According to ωB97X-D3(BJ), the gas-phase insertion transition state [Sn(CH3)4···SiCl2]‡ leading to Sn(SiCl2CH3)(CH3)3 (singlet pathway) has a breaking tin–carbon bond distance of 2.40 Å, a breaking-bond Sn-C MBO of 0.48, a length of the developing tin–silicon bond of 2.70 Å, a Mayer bond order of the developing tin–silicon bond of 0.47, a length of the developing silicon–carbon bond of 2.22 Å and a Mayer bond order of the developing silicon–carbon bond of 0.65.
According to ωB97X-D3(BJ), the gas-phase reaction Sn(CH3)4 + HBr → Sn(CH3)3Br + CH4 has a reacting Sn-C bond length in reactant 1 of 2.14 Å, a first-reactant Mayer bond order for the Sn–C bond that undergoes reaction of 1.02, a Hirshfeld partial charge on the Sn atom of the first reactant of 0.52 e, a bond distance d(H–Br) (reactant 2, reacting bond) of 1.42 Å and a Mayer bond order of the second reactant's reacting hydrogen–bromine bond of 0.99.